DFT results

Within ωB97M-V/SMD//B3LYP-D4, OH⁻-mediated Ge–Sn bond scission in the GeSn model cluster Ge(OH)₃-SnH₃ in water (3 further explicit waters, etchant at 1 mol/L, associative path) (remark: this method missed its lab check) is found to have a gas-phase electronic energy term in the Gibbs free energy barrier ΔG‡ at 25 °C of -121.7 kJ mol⁻¹, an implicit-solvent correction to the activation free energy at 25 °C of 133.2 kJ mol⁻¹, a zero-point energy contribution to the Gibbs free energy of activation at 25 °C of 3.5 kJ mol⁻¹, a thermal enthalpy contribution to ΔG‡ at 25 °C of -5.1 kJ mol⁻¹ and a contribution of the entropy of activation to ΔG‡ at 25 °C (−TΔS‡) of 65.6 kJ mol⁻¹. Within r2SCAN ΔSCF on r2SCAN+rVV10 geometries, a surface Hf atom (bonded to F and 5 O, and to O of the adsorbate; 3.3 Å below the adsorbate-free surface's top heavy atom) beside reacted acetic acid (split into C2H3O2 (on Hf) and H (on O)) on amorphous HfO₂ surface at a coverage of 6.7 F atoms per nm² (coverage 0.84 per nm²) (remark: its lab check passed, but had no case like this; one small patch, and a learned potential made the glass; the surface is metastable, as it has a lower form; other products may be lower; less sure for a transition metal in a compound) is found to have a Hf 4f7/2 CLS relative to the substrate component of 0.29 eV, a Hf 4f7/2 XPS shift due to initial-state effects, measured from the substrate's own peak of 0.14 eV and a final-state contribution to the Hf 4f7/2 core-level shift relative to the substrate peak of 0.15 eV. The etch step HBr(g) → Br (on 1 Si) + H (on 1 N) (HBr splitting its H-Br bond, starting over Si and N) on clean β-Si₃N₄(0001) surface (1.50 nm² cell) was studied in ωB97M-V//r2SCAN+rVV10 (remark: not checked against measurements; the surface is metastable, as it has a lower form), where its adsorption energy E_ads prior to reaction, with negative values for exothermic adsorption equals -0.83 eV and its reaction energy referenced to the separated reactants equals -3.57 eV. the gas-phase dissociative electron attachment e⁻ + SnH3(NHMe) → SnH2(NHMe) + H⁻ was studied in CCSD(T)//ωB97X-D3(BJ) (remark: not checked against measurements), where its thermochemical threshold at 0 K equals 2.35 eV. the first intermediate in the aqueous cleavage of the Si-O bond of Si(OSiH3)2(NH2)-OSiH3 (a cluster model of silicon oxynitride) by water (helped by H3PO4) (3 further explicit waters, etchant at 1 mol/L, associative path; at this point: adduct) was studied in ωB97M-V/SMD//B3LYP-D4, where its Wiberg bond index of the Si–O bond to the leaving group equals 0.71, its IAO charge on the central Si atom equals 1.87 e and its IAO charge on the leaving O equals -1.01 e. Within DFT (r2SCAN), the bound B–vacancy pair, with the vacancy on the Al site, in tetragonal CuAl₂ (I4/mcm) (B next to 4 Al and 4 Cu) is found to have a Bader charge on B of -1.97 e and a B Bader volume of 17.8 Å^3. Within ωB97M-V/SMD//B3LYP-D4, OH⁻-mediated Ga–P bond scission in the GaP model cluster Ga(OH)₂(H₂O)-PH₂ in water (6 further explicit waters, etchant at 1 mol/L, hydrolysis) (remark: this method missed its lab check; the change with temperature is unreliable; the metal has fewer neighbors than in many solids, so may react far more easily than its film; the metal may hold too few waters; ωB97M-V's barriers on metals are below measured ones) is found to have a Gibbs free energy barrier at 80 °C (largest rise from the reactants or any preceding minimum) of 82.7 kJ mol⁻¹ and a log10 of the Eyring rate constant per bond (s⁻¹) at 80 °C and 1 M etchant of 0.6. D022 Al3Nb (I4/mmm) (D022 structure) was studied in r2SCAN + Boltzmann transport (remark: this method missed its lab check), where its ρph along the a axis at 373 K equals 31.6 uOhm cm, its electrical resistivity due to phonon scattering at 373 K, current along c equals 24.8 uOhm cm and its ρph,avg at 373 K (average over directions) equals 28.9 uOhm cm. Nd-substituted polar orthorhombic HfO₂ with Nd on 12.5% of cation sites and 3.12% of the O sites vacant to compensate it (stress-free, one quasi-random Hf28Nd4O62 cell) was studied in r2SCAN+rVV10 (remark: the polar phase is strongly distorted), where its unit-cell volume per cation site equals 34.22 Å^3 and its average anion off-centering along the polar direction, relative to the fluorite sites equals 0.188 Å. Within ωB97X-D3(BJ), gaseous In(OMe)3⁻ (doublet, anion of: trimethoxoindium) is found to have a shortest centre–ligand In–O bond distance of 2.069 Å, a maximum In–O distance (central atom to ligand) of 2.081 Å, a θ_min(O–In–O) of 102 degrees and a widest angle at indium between two In–O bonds of 106 degrees. An O atom (bonded to 1 In, 1 Ga and 2 Zn at 1.87 to 2.26 Å) in a-InGaZnO₄ model prepared by cooling at 270 K/ps (defect-free, quenched sample 2) was studied in r2SCAN with semicore states (remark: such values missed their lab check; a learned potential made the glass; the sign means little, as η is near 1), where its NQCC C_Q for ¹⁷O equals -1.29 MHz. A surface Co atom (bonded to 7 Si, and to Al of the adsorbate; 0.6 Å below the adsorbate-free surface's top heavy atom; one of 3 alike) beside reacted AlEt3 (split into C2H5Al (on Co and Si) and 2 × C2H5 (on Si)) on pristine CoSi₂(111) terminated by a complete Si–Co–Si triple layer (coverage 0.91 per nm²) was studied in PBEsol ΔSCF on r2SCAN+rVV10 geometries (remark: its lab check passed, but had no case like this; its calibration, in a metal, may not carry over; other products may be lower), where its Co 2p3/2 binding energy (referenced to the Fermi level, calibrated to one measured line) equals 778.28 eV. Within B3LYP-D4/C-PCM, the intermediate in the aqueous oxidation of the Si-Ge bond of Si(OSiH3)3-GeH3 (a cluster model of SiGe under its native oxide) by HO2⁻ (3 further explicit waters, etchant at 1 mol/L, multistep oxidation; at this point: adduct) is found to have a distance between the central Si and the leaving Ge of 2.421 Å. SiHBr₃* → SiHBr₂* + Br* on the Si-terminated (101̄1) surface of hexagonal MoSi₂ was studied in RPBE//rev-vdW-DF2 (remark: the saddle is mainly another motion than the bond's breaking; further bonds break past the saddle), where its Ea,app (from the gas-phase reactant) equals 0.86 eV. Within r2SCAN+rVV10 with HSE06 band edges, S replacing Sb in AlSb (remark: such peaks were too low in GaN; this method missed its lab check on levels) is found to have a peak emission energy Eem for hole capture at charge 0 (if radiative) of 1.40 eV. NO adsorbed on Ir(211) (1.09 nm² cell) was studied in RPBE//rev-vdW-DF2, where its mean energy of adsorption per adsorbed species at 12.8 nm⁻² (more negative = stronger binding, zero = unbound) equals -1.29 eV, its mean energy of adsorption per adsorbed species at 13.7 nm⁻² (more negative = stronger binding, zero = unbound) equals -1.14 eV, its mean energy of adsorption per adsorbed species at 14.6 nm⁻² (more negative = stronger binding, zero = unbound) equals -1.00 eV and its mean energy of adsorption per adsorbed species at 16.4 nm⁻² (more negative = stronger binding, zero = unbound) equals -0.75 eV. Within harmonic transition-state theory on rev-vdW-DF2, the reaction SiH3* → SiH2* + H* on Ni/Si-terminated NiSi(111) (remark: this method missed its lab check on barriers) is found to have a log10 of the rate constant of the forward reaction in s⁻¹ at 200 °C of 8.4, a log10 of the rate constant of the forward reaction in s⁻¹ at 300 °C of 9.1, a log10 of the rate constant of the forward reaction in s⁻¹ at 400 °C of 9.5 and a log10(k_rev/s⁻¹) at 300 °C, per site at unit coverages of 6.1. [Co(HPO₄)(H₂O)₅]⁺(aq) (octahedral, singlet, ligand bound by 1 phosphoryl O, protonated at phosphoryl O; ligand, in any protonation state: phosphate) was studied in B3LYP-D4/C-PCM with no outer waters, where its max. harmonic vib. freq. equals 3780 cm-1. Within DFT (r2SCAN), tetragonal ZrO₂ in P42/nmc with La at 6.25% and Al at 6.25% of the cation sites and O vacancies at 3.12% of the O sites for charge neutrality (stress-free, one quasi-random Zr28La2Al2O62 cell) (remark: the same calculation in r2SCAN+rVV10 missed its lab check; the polar phase is strongly distorted; the tetragonal cell is distorted, and is tetragonal only on average) is found to have an energy relative to the polar orthorhombic Pca2_1 phase of -50.1 meV per formula unit. The reaction Hf(OtBu)4 → C16H35HfO4* + H* (by C-H scission; Hf(OtBu)4 = tetrakis(tert-butoxo)hafnium) at a full inhibitor layer of butanethiol (bound by BuSH → C4H9* + S* + ½ H2; 2.7 per nm²) on clean (110) facet of W (1.48 nm² cell, gas at 10 Pa) was studied in transition-state theory on optB88-vdW//r2SCAN+rVV10 (remark: not checked against measurements; an unconfirmed saddle; the inhibitors move aside, over an unknown barrier; with estimated vibrations), where its Arrhenius activation energy at 250 °C, relative to the adsorbed state equals 1.48 eV, its log10 of the rate constant from the adsorbed state in s⁻¹ at 250 °C equals -4.5, its log10 of the rate constant of the reverse reaction in s⁻¹ at 250 °C equals 4.9 and its lg of the reactive collision probability at the surface at 250 °C equals -14.0. O vacancy in a-Ga₂O₃ (180-atom sample no. 6, Fermi level at the conduction band minimum, against ½O2) was studied in DFT (r2SCAN) (remark: a learned potential made the glass; not checked against measurements), where its formation energy at the most stable site in charge state 0 equals 3.05 eV. Within PBE0-D3(BJ)//ωB97X-D3(BJ), the gas-phase DEA reaction TaCl₂(OH) + e⁻ → TaCl(OH)⁻ + Cl (remark: not checked against measurements; a ground state's spin is unsure) is found to have a thermochemical threshold at 0 K of 3.90 eV. a pair of neutral P and K atoms in vacuum (lowest electronic state found, positive if the K end is positive) was studied in scalar-relativistic r2SCAN, where its dipole moment at a separation of 1 Å equals 3.40 D, its dipole moment at a separation of 1.1 Å equals 3.80 D, its dipole moment at a separation of 1.2 Å equals 4.24 D, its dipole moment at a separation of 1.3 Å equals 4.66 D, its dipole moment at a separation of 1.4 Å equals 5.05 D and its dipole moment at a separation of 1.5 Å equals 5.37 D. the gas-phase reaction TiCl3(NEtMe) → TiHCl3 + MeN=CHMe was studied in ωB97M(2)//PBE0-D3(BJ) (remark: not checked against measurements; the saddle lies below the separated products), where its HTS − H_reactants at 298 K, single step equals 208.6 kJ mol⁻¹. Within dielectric-dependent range-separated hybrid r2SCAN, Co_Pd in free-standing monolayer penta-PdSe₂ is found to have a most stable charge state for EF at midgap of 0.00 e, a stable charge state, max. of 1 e and a most negative stable charge state of -1 e. the gas-phase reaction SiF(CH3)3 → SiF(CH2)(CH3) + CH4 was studied in CCSD(T)//PBE0-D3(BJ) (remark: the same calculation in ωB97M-V missed its lab check on main-group barriers), where its transition-state enthalpy relative to reactants at 298 K, one step equals 373.3 kJ mol⁻¹. dissociative ionization of gas-phase BCl₂(NSi₂H₆) by electron impact to give BCl(NSi₂H₆)⁺ + Cl + 2e⁻ was studied in r2SCAN-D4//ωB97X-D3(BJ) (remark: not checked against measurements), where its thermochemical threshold at 0 K equals 11.33 eV. Within DFT (r2SCAN), F replacing C neighboring a vacancy on the Si sublattice in 4H-SiC (P6₃mc) (on the hexagonal site of C and the quasi-cubic site of Si, net spin 1 μB at charge 0 and 0 μB at charge -1) (remark: such barriers missed their lab check, and real ones can be far lower) is found to have a classical electron trapping barrier from configuration-coordinate potential energy curves, defect charge 0 before capture of 0.24 eV, a ΔEb for e⁻ capture (Marcus), initial charge state 0 of 0.30 eV and a Marcus activation energy for hole capture by the defect in charge state -1 of 1.61 eV. Within rev-vdW-DF2 with spin-orbit coupling, a parallel bilayer of boron phosphide on WS2 in AbA Bc stacking (sites lettered from the bottom, anions in capitals, strained to a common lattice) (remark: not checked against measurements) is found to have a K-point valence band edge referenced to the upper vacuum level of -5.310 eV, a fraction of the VBM probability density in layer 1 from the bottom of 2 %, a fraction of the VBM probability density in layer 2 from the bottom of 98 %, a vacuum-aligned CBM at K (top-side vacuum reference) of -4.460 eV, a fraction of the CBM probability density in layer 1 from the bottom of 13 % and a fraction of the CBM probability density in layer 2 from the bottom of 87 %. The recoil ejection of CuF from the surface of initially bare Cu(111), then modified (added F: 4.6 per nm²) (kick along the outward normal to the group CuF as a whole with ligands that it shared with its neighbours, which has 9 Cu-Cu and 2 F-Cu bonds to the surface and whose Cu lies 1.45 Å below the highest atom, 0.66 nm² cell at 0 K) was studied in r2SCAN molecular dynamics (remark: not checked against measurements), where its estimated outward kinetic energy of the ejected CuF after a recoil of 7.591 eV equals 2.61 eV. Within r2SCAN+rVV10, a 6-atom Rh cluster on monolayer h-BN (lowest flat-lying form) is found to have a r_min(Rh-Rh) within the cluster of 2.34 Å, a shortest distance to a surface N atom of 2.09 Å, a net Bader charge of the cluster of 0.18 e, a sum of the Hirshfeld spin moments of the cluster atoms of 3.9 μB and an adhesion energy from a single-point free-cluster reference at the supported geometry (positive if bound) of 1.77 eV. Within HISS + transition-state theory with a kT/h prefactor, intact Hf–O bond near the amorphous HfO₂/amorphous In₂O₃ interface (2.0 Å into the amorphous HfO2 from interface 1, total charge 0, reaction: among the atoms of Hf-O + HF, a step that breaks O-H and forms O-H) (remark: one path at one site in one model; a more direct path may be much lower; an end point may not be fully relaxed; more than one step, with one saddle converged; not checked against measurements) is found to have a log10(k_forward [s⁻¹]), ZPE included, at 125 °C of 4.9 and a log10(k_forward [s⁻¹]), ZPE included, at 400 °C of 8.4.